Computed values

Compound, System, Method, Remark, Result
"amorphous multicomponent oxide with In, Ga and Zn cations in a mole ratio of 5:1:6", "Ga atom (neighbours O at 1.82, 1.85, 1.86 and 1.87 Å; nearest metal Zn at 2.94 Å), no defects, quench #7", r²SCAN ΔSCF, not checked against measurements; a learned potential made the glass, core-level Ga 2p binding-energy shift (relative to its element's mean in the defect-free film) -0.08 eV
F_O defect in a-In-Ga-O (In/Ga = 3/1), "on a threefold-coordinated O site with In neighbors at 2.14, 2.19 and 2.28 Å in the pristine host", HISS, a learned potential made the glass; not checked against measurements; one site in one model, "Fermi level, counted upwards from the conduction band minimum, at which the ion takes two electrons and parts into a neutral O vacancy and a distant ion (charge +1) 0.67 eV"